First-principles data

DFT (r2SCAN) gives a Ga DB (N_3 back-bonds) with added F, Si₃N₄ on polar Al₀.₂₅Ga₀.₇₅N, near-interface (0.6 Å into the Al0.25Ga0.75N from interface 1, the metal face, (0001), of Al0.25Ga0.75N against Si3N4) (remark: one site in one model; the defect moves or rebonds away from this site; the site was built around H, so may be tight; a lower structure may be missing; the passivant also bonds to other atoms; not checked against measurements) a binding energy of F (positive for bound) referenced to the F interstitial 6.0 Å deep in Al₀.₂₅Ga₀.₇₅N, E_F at the conduction-band minimum of Al₀.₂₅Ga₀.₇₅N of 2.25 eV.